formula; space group; system; method; remark; result
CGaHfTa; P-3m1; -; r²SCAN+SOC; -; calculated band gap 0.00 eV
Pt2AuSn4; R-3m; -; r2SCAN meta-GGA; -; "unit-cell edge length a 4.395 angstrom; cell length c 27.68 angstrom"
SbS2; -; sheet; HSE03; doubtful: the cell's symmetry or starting geometry may have kept it from a lower structure; EA 3.19 eV
Mg3RhSc4; P4/mmm; -; HSE06 hybrid DFT; -; calculated band gap 0.00 eV
CaF8Sr3; I4/mmm; neutral fluorine interstitial, 48-atom supercell, referenced to the pure elements; HSE06 hybrid DFT; doubtful: it includes the strain energy of another functional's geometry; defect formation energy 1.14 eV
Au2GeSb; Pmmn; (100) surface, 12.5 Å film; HSE06 hybrid DFT; doubtful: it includes the strain energy of another functional's geometry; surface formation energy 0.60 J/m²
B8 AlP; -; neutral interstitial hydrogen, 48-atom simulation cell, P-rich chemical potentials; r2SCAN meta-GGA; -; defect formation energy 0.91 eV
N8SiSnY4Zn2; Cm; -; r2SCAN meta-GGA; -; electron effective mass m* 0.27 m_e
Nb3S6Sn; P6_322; neutral sulfur on the tin site, 40-atom supercell, referenced to the pure elements; mBEEF; doubtful: it includes the strain energy of another functional's geometry; defect formation energy 2.25 eV
MoRu4Co3; Cmm2; neutral Mo-on-Co antisite (site 2 of 2), 32-atom cell; DFT (PBEsol); -; "mean outward NN displacement Δr around the defect 0.033 angstrom; displacement d_max of the most displaced host atom 0.051 angstrom"
AuIn3Mg12; P4/mmm; neutral magnesium monovacancy (site 2 of 5), 32-atom supercell, referenced to the pure elements; OFR2; doubtful: it includes the strain energy of another functional's geometry; defect formation energy 0.77 eV
LaPdPt4; P-6m2; substitutional indium impurity at the palladium site, 1 of 6 replaced; SG4; doubtful: it includes the strain energy of another functional's geometry; substitution energy E_sub -0.01 eV
ZrVN2; P4/mmm; -; r2SCAN meta-GGA; -; "refractive index at 589 nm 2.020; refractive index at 193 nm 2.495; 193 nm extinction coefficient 1.464"
rock-salt SSc; Fm-3m; substitutional hafnium impurity at the scandium site, 1 of 16 replaced; r²SCAN+SOC; -; substitution energy E_sub 1.67 eV
Cd2HgZnTe4; Pm; neutral Te vacancy (next to 3 Cd and 1 Zn), 32-atom cell; r2SCAN meta-GGA; -; "mean outward NN displacement Δr around the defect -0.314 angstrom; displacement d_max of the most displaced host atom 1.393 angstrom"
GeIrSr2; Amm2; -; MACE-MPA-0 (machine-learned potential); -; B0 40 GPa